Si2Cl6(ads) on TaSi2(10-12) (Si-term., 2.6 N(CH3)2/nm² preadsorbed), A = 1.53 nm² by RPBE//rev-vdW-DF2 (remark: the same calculation in rev-vdW-DF2 missed its lab check on clean surfaces) → E_ad (negative = bound) 0.32 eV, change in E_ads with respect to the pristine surface (positive = less strongly bound) -0.09 eV
bare β-Si3N4(0001), Cl atom (in Cl2Si; bonded to Si) of the adsorbed product of the step SiCl3* → SiCl2* + Cl* (earlier: Si2Cl6 dissociates at its bond to SiCl3; SiCl3 = trichlorosilyl), coverage 0.67 per nm² by r²SCAN+rVV10 (remark: the surface is metastable, as it has a lower form; the product may have lower forms) → Cl–Si bond length 2.00 Å, z − z(top heavy atom of the adsorbate-free surface) 1.9 Å